First-principles data

crystal, space group, case, method, mean atomic volume [Å3/atom]
GeSi3O8, C2/m, under biaxial strain of +0.5% in the (001) plane, PBEsol, 8.3